First-principles data

With r²SCAN, we obtain for orthorhombic Pt<sub>3</sub>InSb<sub>2</sub> (space group Cmcm) a resistivity times mean free path along worst axis of 17.3 ×10⁻¹⁶ Ω m². Calculations on Ag3BS4 (space group Pmn21) with r²SCAN yield a resistivity times mean free path along worst axis of 41.9 ×10⁻¹⁶ Ω m². With r²SCAN, we obtain for triclinic RhPd<sub>7</sub>Cu<sub>4</sub> (space group P-1) a resistivity times mean free path along worst axis of 14.7 ×10⁻¹⁶ Ω m² and a spin polarisation of current of 32 %. With r²SCAN, we obtain for Cu3Ag (space group Cmmm) a resistivity times mean free path along worst axis of 8.52 ×10⁻¹⁶ Ω m².